DFT results

formula & space group & system & theory & remark & result \\
\hline
ZnMgAsF & P3m1 & - & PBE+D3(BJ)-ATM & - & volume 20.3 Å³/atom \\
AlNiCoTi & P4mm & - & DFT-PBEsol & doubtful & energy of formation -0.51 eV/atom \\
Zr$_3$N$_2$O$_3$ & Cmc2$_1$ & - & DFT-r2SCAN & - & lattice constant a 3.967 Å; lattice constant b 10.75 Å; lattice constant c 10.80 Å; density 5.044 g/cm³; mean distance to the nearest neighbour 2.079 Å \\
NiFe$_3$P & Pm$\bar{3}$m & - & DFT-PBEsol & - & net moment 1.46 μB/atom \\
Ni$_9$Dy$_4$Si$_5$ & R$\bar{3}$m & - & DFT-PBE & - & energy of formation -0.70 eV/atom \\
PbGe3Si2N8 & Pm & -3.6% uniaxial strain along [010] & DFT-PBE & - & longest distance from Pb to its first shell of neighbours 2.172 Å; mean transverse strain 0.618 % \\
GaS & - & sheet & DFT-PBE & - & theoretical smallest direct gap 2.332 eV \\
Sc2Ge2Te5 & P-3m1 & - & rev-vdW-DF2 & - & lattice constant a 4.169 Å; lattice constant c 17.06 Å; density 5.645 g/cm³; mean distance to the nearest neighbour 2.916 Å; shortest distance from Sc to its first shell of neighbours 2.843 Å; longest distance from Sc to its first shell of neighbours 3.065 Å \\